Calculations on the nearest metal to an H on metal at an O vacancy holding one H (charge -1; with two electrons trapped on metals) in amorphous mixed oxide of indium, gallium and zinc in the atomic proportions 1:4:1 with r²SCAN (remark: such values missed their lab check; a learned potential made the glass; some sites may ionize in a larger cell; some sites include a lasting rearrangement of the glass; most sites are probably less stable than at charge +1) yield a ⁶⁷Zn nuclear quadrupole coupling constant C_Q (mean absolute value, 6 sites with Zn in that position) of 21.2 MHz, a minimum magnitude of the ⁶⁷Zn quadrupolar coupling constant C_Q over 6 sites where that atom is Zn of 8.6 MHz, a greatest magnitude of C_Q = e²qQ/h for ⁶⁷Zn among 6 sites where the species is Zn of 35.4 MHz, a site-to-site variation in the absolute ⁶⁷Zn quadrupole coupling constant C_Q (1σ, 6 zinc sites) of 11.1 MHz, an average absolute quadrupolar coupling constant C_Q of Zn-67, 3 sites bonded to 3 O and 1 H of 20.4 MHz and an average absolute quadrupolar coupling constant C_Q of Zn-67, 3 sites bonded to 4 O and 1 H of 21.9 MHz.
Calculations on substitutional K on the Ti site in rhombohedral barium titanate with HSE06 (remark: the host's gap is unsure) yield a transition level ε(-1/-3) measured from the VBM of 1.44 eV and a transition level ε(-1/-3) measured down from the CBM of 2.72 eV.
Calculations on the short-circuited TiN(111)/Pca2_1-Hf0.5Zr0.5O2(001)/TiN(111) heterostructure with each electrode terminated by its Ti plane (8 cation planes thick, ordered alloy, rock-salt TiN strained to fit the film, abrupt single-domain model, polarization counted from cubic fluorite, with 1/2 O removed and 1/2 N added for each outermost cation at its top interface, polarized away from the top interface) with r2SCAN+rVV10 (remark: not checked against measurements; the film became distorted at an interface; the reference film became distorted at an interface; includes any change in the interface's reconstruction) yield an energy change from the stoichiometric interface (relative to O2 and N2 at 0 K, uncorrected) of 1.99 eV per O replaced.
Calculations on SiMe3(NMe2) adsorbed on bare tetragonal SrTiO3(001), TiO2-ended (coverage 0.83 per nm², intact) with RPBE-D3//r2SCAN+rVV10 (remark: not checked against measurements; the real surface's reconstruction is left out; at best metastable, as a reacted form is lower in r2SCAN+rVV10) yield an adsorption energy (negative if bound) of -1.66 eV.
Calculations on the gas-phase oxidative addition WCp2 + N2H4 → W(NH2)2Cp2 with PBE0-D3(BJ)//ωB97X-D3(BJ) (remark: the same calculation in ωB97M-V missed its lab check on transition metals' reaction enthalpies; strong spin-orbit coupling is left out) yield a ΔrH(298 K) of -235.9 kJ/mol.
With HSE06 on r2SCAN+rVV10 geometries, we obtain for Lu-substituted polar orthorhombic Hf0.5Zr0.5O2 with Lu on 6.25% of cation sites and 1.56% of the O sites vacant to compensate it ((001) film at 0% biaxial strain, one quasi-random Hf15Zr15Lu2O63 cell, lowest unconstrained path found for polarization reversal in 32 formula units) (remark: not checked against measurements; the path passes a structure below both polar states) a ferroelectric switching barrier of 34.7 meV per formula unit.
Calculations on an O atom (bonded to 1 In and 3 Zn; 3.16 Å from the defect) at interstitial H (charge -1; as H on metal; nearest metals Zn at 1.5 Å, Zn at 1.8 Å, Zn at 2.1 Å, Zn at 2.7 Å and Zn at 3.1 Å) in a-In-Zn-O (cation ratio In:Zn = 1:3) with HSE06 on r2SCAN geometries (remark: such values missed their lab check; a learned potential made the glass; usually not the lowest form at this charge) yield a ¹⁷O quadrupole coupling C_Q (eQV_zz/h) of 3.32 MHz.
Calculations on the third intermediate in the aqueous cleavage of the Ge-O bond of Ge(OH)F2-OSiH3 (a cluster model of SiGe's oxide) by acid hydrolysis with H3O⁺ (3 further explicit waters, etchant at 1 mol/L, associative path; at this point: adduct) with B3LYP-D4/C-PCM yield a r(Ge–O_leaving) of 1.994 Å.
With rev-vdW-DF2, we obtain for SiH2Cl2 adsorbed on Si-terminated IrSi(011) (b < a < c) precovered with 8.9 Cl nm⁻² (1.57 nm² cell) (remark: this method missed its lab check on clean surfaces) an adsorption energy E_ads (negative = bound) of -0.32 eV.
With r²SCAN, we obtain for interstitial Zn diffusion in B3 aluminum arsenide (path: the lowest for long-range travel, charge 0) (remark: a rival form or path lies close; not checked against measurements) a migration energy Em at ΔV/V0 = -1.5% (hydrostatic) of 1.051 eV, a migration energy Em at ΔV/V0 = +1.5% (hydrostatic) of 1.007 eV, a migration energy at -2% biaxial strain in the (001) plane for the most favorable orientation of 1.034 eV, a migration energy at +2% biaxial strain in the (001) plane for the most favorable orientation of 0.967 eV, a lowest migration barrier over all orientations with uniaxial stress along [110] giving -1% strain of 0.998 eV and a lowest migration barrier over all orientations with uniaxial stress along [110] giving +1% strain of 0.974 eV.
Calculations on a shorted capacitor of polar (Pca21) Hf0.5Zr0.5O2 (001) between W(110) electrodes (8 cation planes thick, ordered alloy, bcc W strained to fit the film, abrupt single-domain model, polarization counted from cubic fluorite, with Hf in place of all the outermost cations at its top interface, polarized away from the top interface, planes counted from the interface that the polarization points away from) with r2SCAN+rVV10 (remark: not checked against measurements) yield a layer-resolved density of states at EF for cation layer 7 of 0.0079 per eV per cation and a layer-resolved density of states at EF for cation layer 8 of 0.21 per eV per cation.
With r²SCAN, we obtain for oxygen interstitial near the heterointerface of an amorphous Al2O3 film on amorphous InGa3Zn2O8 (0.2 Å into the amorphous InGa3Zn2O8 from interface 1, bonded to 1 O at charge +2, bonded to 2 Ga + 2 Zn at charge -2, Fermi level at the VBM of amorphous InGa3Zn2O8, against O2 molecules) (remark: one site in one model; its depth differs with its charge; not checked against measurements) a ΔHf (q = -1) of 1.79 eV and a ΔHf (q = -2) of 2.62 eV.
Calculations on the C-Cl pair (C_Si–Cl_C) in 4H-silicon carbide in P63mc, #186 (4H polytype, charge 0, spin 1/2, on the hexagonal site of C and the quasi-cubic site of Si, about Cs symmetry, nucleus: C with 4 Si at 1.83 to 1.89 Å, 1.83 Å from the atom with the most spin) with DD-PBE0 on HSE06 geometries yield an isotropic ¹³C hyperfine coupling constant of 26.6 MHz, a ¹³C anisotropic hyperfine parameter b (A∥ = a + 2b) of 1.92 MHz and a Voronoi spin population of the atom of 0.030 electrons.
Calculations on an O atom (neighbours In at 2.08 Å (which has 5 O), In at 2.12 Å (6 O), In at 2.18 Å (6 O)) in a-In-Zn-O (cation ratio In:Zn = 2:1) (defect-free, quenched sample 8, 1 eV broadening, energy scale calibrated to ZnO's measured peak) with LAK with a full core hole on r2SCAN geometries (remark: such values missed their lab check; a learned potential made the glass) yield a photon energy at which the O K-edge absorption cross section first reaches 0.25 Mb of 531.27 eV, an E_centroid (O K-edge XAS, 528–548 eV) of 538.15 eV, an oxygen K-edge absorption peak energy (1st of 2 peaks) of 533.4 eV and a photon energy of O K-edge absorption peak 2 of 2 of 538.2 eV.
With PBEsol on r2SCAN geometries, we obtain for vacancy-assisted Ta migration in Mo3Si (trimolybdenum silicide) in Pm-3n, #223 (on Mo's site, paired with a vacancy of Mo) (remark: not checked against measurements) a solute–vacancy binding energy (positive = attractive) of 0.15 eV.
With PBEsol ΔSCF on r2SCAN+rVV10 geometries, we obtain for a Si atom (in H2ISi; bonded to 2 H and I, and to Ti of the surface) of the adsorbed product of the step SiH2I2 → SiH2I* + I* on clean TiN(100) (coverage 0.86 per nm²) (remark: its lab check passed, but had no case like this; the program warned about the relaxation's electronic state; the product may have lower forms) a Si 2p3/2 binding energy (referenced to the Fermi level, calibrated to one measured line) of 100.18 eV.